Q: What does r2SCAN on r2SCAN+rVV10 geometries give for an unsupported 6-cation-layer Hf₀.₅Zr₀.₅O₂ (001) slab cleaved from the antipolar Pbca phase (indexed on a 10.0 × 5.2 × 5.1 Å cell, Hf and Zr in alternate planes, bare, 1 Sr for Hf and 1 O vacancy per 53 Å² cell, dopants in the outermost cation layer) (remark: not checked against measurements)?
A: The dopant solution energy (rocksalt SrO consumed, monoclinic HfO₂ formed) is -1.299 eV per Sr and the doping-induced shift of the dopant-side vacuum level relative to the far-side vacuum level is -0.70 eV.

Task: estimate the one-shot HSE06 on r2SCAN+rVV10 orbitals and geometries result for a cubic MgO (100) slab model (rock salt, Fm-3m, 7 cation layers, no substrate) (1 Sr (on Mg) per 79 Å² 3×3 cell, clean faces, dopants in the first cation layer) (remark: not checked against measurements).
Answer: solution energy (taking up rock-salt SrO and giving off rock-salt MgO) 0.199 eV per Sr

Q: What does r2SCAN on r2SCAN+rVV10 geometries give for a P-3m1 hexagonal La₂O₃ (0001) film, free-standing, 6 cation layers (orientation referred to a 3.9 × 3.9 × 6.1 Å cell, 2×2 in-plane repeat, clean slab, 2 Sr replacing La and 1 O vacancy per 53 Å² lateral cell, dopants at the surface cation layer) (remark: not checked against measurements)?
A: The solution energy (taking up rock-salt SrO and giving off hexagonal La2O3) is 0.491 eV per Sr and the doping-induced shift of the dopant-side vacuum level relative to the far-side vacuum level is -0.25 eV.